When Cu2CdSiTe2Se2 [Fmm2] is calculated with r²SCAN, the κL along a at 300 K (BTE, r2SCAN) is 3.20 W/(m K), the phonon thermal conductivity along b at 300 K from r²SCAN Boltzmann transport calculations is 3.35 W/(m K), the c-axis κ_lat at 300 K from first-principles Boltzmann transport (r²SCAN) is 2.66 W/(m K), the Λ50 at 300 K (phonon BTE, r2SCAN) is 106.7 nm, the isotropic average of the lattice thermal conductivity tensor at 300 K without isotopic disorder (phonon Boltzmann equation, r2SCAN meta-GGA) is 3.11 W/(m K) and the four-phonon scattering fraction for heat-carrying modes at 300 K from the Boltzmann transport equation with r2SCAN is 14.4 %. We ran r²SCAN on Cu2ZnSiSe2S2 [C2] and found that its κL along a at 300 K (BTE, r2SCAN) is 5.67 W/(m K), its phonon thermal conductivity along b at 300 K from r²SCAN Boltzmann transport calculations is 5.68 W/(m K), its c-axis κ_lat at 300 K from first-principles Boltzmann transport (r²SCAN) is 5.82 W/(m K), its Λ50 at 300 K (phonon BTE, r2SCAN) is 174.7 nm, its isotropic average of the lattice thermal conductivity tensor at 300 K without isotopic disorder (phonon Boltzmann equation, r2SCAN meta-GGA) is 5.76 W/(m K) and its four-phonon scattering fraction for heat-carrying modes at 300 K from the Boltzmann transport equation with r2SCAN is 12.1 %. We ran r²SCAN on indium vanadate [Cmcm] and found that its κL along a at 300 K (BTE, r2SCAN) is 14.86 W/(m K), its phonon thermal conductivity along b at 300 K from r²SCAN Boltzmann transport calculations is 9.25 W/(m K), its c-axis κ_lat at 300 K from first-principles Boltzmann transport (r²SCAN) is 11.43 W/(m K), its Λ50 at 300 K (phonon BTE, r2SCAN) is 79.4 nm, its isotropic average of the lattice thermal conductivity tensor at 300 K without isotopic disorder (phonon Boltzmann equation, r2SCAN meta-GGA) is 11.86 W/(m K) and its four-phonon scattering fraction for heat-carrying modes at 300 K from the Boltzmann transport equation with r2SCAN is 6.6 %. When Ga2Al2GeO8 [C2/m] is calculated with r²SCAN, the κL along a at 300 K (BTE, r2SCAN) is 13.54 W/(m K), the phonon thermal conductivity along b at 300 K from r²SCAN Boltzmann transport calculations is 35.31 W/(m K), the c-axis κ_lat at 300 K from first-principles Boltzmann transport (r²SCAN) is 17.36 W/(m K), the Λ50 at 300 K (phonon BTE, r2SCAN) is 78.9 nm, the isotropic average of the lattice thermal conductivity tensor at 300 K without isotopic disorder (phonon Boltzmann equation, r2SCAN meta-GGA) is 22.81 W/(m K) and the four-phonon scattering fraction for heat-carrying modes at 300 K from the Boltzmann transport equation with r2SCAN is 2.9 %.